Calculated properties

According to r2SCAN ΔSCF on HSE06 geometries, an Al atom (bonded to 4 O at 1.74 to 1.78 Å; 2.2 Å from the defect's centre; 0.1 Å into the amorphous InGa3Zn2O8 from the interface) at an O vacancy (charge 0; 0.2 Å into the amorphous InGa3Zn2O8 from the interface) in a stack of a-Al₂O₃ on a-InGa₃Zn₂O₈ (remark: atoms' shifts narrowly missed their lab check; one small model of the interface; the frozen core made Al's shifts 12% off in test molecules; includes this model's interface dipole) has an Al 2p BE shift (reference: mean peak position inside the amorphous Al₂O₃, defect absent) of -0.09 eV.

At the r2SCAN molecular dynamics level, the recoil ejection of As from the surface of clean In₀.₅Ga₀.₅As(110) surface (kick 25° from the outward normal at a random open azimuth to the As atom, which has 2 As-In and 1 As-Ga bonds to the surface and is outermost, 1.46 nm² cell at 0 K, one trajectory after a recoil of 7.719 eV) shows a force on As at 156.65 fs (positive back toward the surface) of 0.50 eV/Å, a force on As at 197.37 fs (positive back toward the surface) of 0.31 eV/Å and a force on As at 252.64 fs (positive back toward the surface) of 0.18 eV/Å.

At the ωB97M(2) with measured sublimation enthalpies and rev-vdW-DF2's formation energy of the solid level, the reaction 1/2 [ScCl3]2(g) + 4 SiH4(g) → ScSi(s) + 3 SiH3Cl(g) + 7/2 H2(g) (remark: the same calculation in ωB97M-V missed its lab check) shows a ΔH_298K for the reaction of 1.04 eV.

According to r2SCAN on HSE06 geometries, a Pt interstitial defect in 4H-SiC in P6₃mc (4H polytype, charge -1, spin 1/2, about C1 symmetry, nucleus: Si with 4 C at 1.79 to 1.90 Å, 2.75 Å from the atom with the most spin) has a spin-up minus spin-down electron count in the atom's Voronoi cell of 0.041 electrons.

At the r2SCAN+rVV10 level, Bi/Al(110) (single adatom) shows an energy change on exchange with a surface atom of 0.704 eV.

According to DFT (PBEsol), anti-site disordering in Co₂Si in Pnma (chemical long-range order 0.51 (1 ordered, 0 random), spin-polarized from a ferromagnetic start) (remark: a cell changed shape, which a film might not allow) has a shortest Si–Si distance of 2.35 Å, a minimum Si–Co nearest-neighbor distance of 2.18 Å and a shortest Co–Co distance of 2.30 Å.

At the r2SCAN meta-GGA level, a substitutional Nb impurity at the Zn site in zinc-blende ZnS shows a Q_Bader(Nb), q = +3 of 2.01 e, a Q_Bader(Nb), q = +2 of 1.84 e, a Q_Bader(Nb), q = +1 of 1.61 e and a Q_Bader(Nb), q = 0 of 1.35 e.

At the RPBE//rev-vdW-DF2 level, the reaction Co(Cp)* + H* → Co* + CpH* on Co/Si-terminated CoSi2(110) (remark: the saddle is only one stage's, and another may be higher; DFT didn't follow the whole path) shows a ΔE‡ from the separately adsorbed reactants of 0.79 eV.

According to a mean-field microkinetic model on optB88-vdW//rev-vdW-DF2 (worse than guessing on published processes), thermal ALD of CuAl2 on Al-terminated θ-CuAl2(001) from [CuI]3, then AlH(CH3)2 (doses: 10 Pa for 2 s then 100 Pa for 10 s, with 5 s purges) (remark: this model missed its lab check; growth may be false or begin too cold, as the functionals may put it too far downhill; growth from the precursor alone may be false; saturation is unsure, as dense layers rebuild the surface; unlimited, CVD-like growth from an endless supply of gas, off the film's composition, with solid C favoured; the amount may depend on the film's assumed reach; the co-reactant alone keeps depositing its own metal) has a net Cu growth per cycle at 200 °C of 81 atoms/nm².

According to DD-PBE0 on r2SCAN geometries, a single interstitial Ni atom in a-GeO₂ (in charge state +2, mean value across supercells) (remark: not checked against measurements; a learned potential made the glass) has a barrier to diffuse 10 Å from its lowest-energy site of 1.72 eV.

According to rev-vdW-DF2, Mg in place of one Mo atom 2.5 Å below the Mo(111) surface (remark: this method missed its lab check on pure metals) has a ΔE_sub (Mg from Mg(s), Mo to Mo(s)) of 1.28 eV and an E_segr from a like site at 5.2 Å depth to this site (negative if exothermic) of 0.00 eV.

At the ωB97M-V//ωB97X-D3(BJ) level, gaseous Sb(SMe)3 (name: tris(methanethiolato)antimony) (remark: not checked against measurements) shows an ionisation energy (vertical) of 8.45 eV, an adiabatic ionisation potential (AIP) of 8.01 eV, an adiabatic electron affinity of 0.75 eV and a vertical detachment energy of the anion of 2.10 eV.

At the r2SCAN meta-GGA level, C on O's site in HfO2 in Pca21 (on the O site with 3 Hf neighbours at a mean 2.10 Å, net spin 1 μB at charge +1 and 0 μB at charge 0, in a metastable form at charge +1) (remark: from an extrapolated curve; such barriers missed their lab check, and real ones can be far lower) shows a classical hole-capture energy barrier from the crossing of the configuration-coordinate curves, initial charge 0 of 0.32 eV.

According to r2SCAN+rVV10, Hf(NMe2)4* on bare Ni(100) (1.04 intact molecules per nm²) has a q_ads (Bader, net) of -0.03 e, a Φ(with adsorbate) − Φ(without adsorbate) of -1.76 eV and an adsorbate spin magnetic moment from Hirshfeld partitioning (absolute value) of 0.12 μB.

At the PBE0-D3(BJ)//ωB97X-D3(BJ) level, an intermediate of the gas-phase oxidative addition Ir(EtCp)(CO) + SiH2Cl2 → IrH(SiHCl2)(EtCp)(CO) (triplet state, old and new bonds both present) (remark: not checked against measurements; strong spin-orbit coupling is left out) shows a H_rel (298 K, separated reactants as zero) of -33.4 kJ/mol.

According to RPBE ΔSCF on r2SCAN+rVV10 geometries, an N atom (in C2CoNO3; bonded to O and Co, and to Ir of the surface) of reacted Co(CO)3(NO) (split into C2CoNO3 (on Ir) and CO (on Ir)) on bare Ir(111) (coverage 0.98 per nm²) (remark: not checked against measurements; other products may be lower) has a N 1s BE shift (adsorbate-free surface WF added, ref. N bound to O and Co in Co(CO)₃(NO) gas) of -2.70 eV.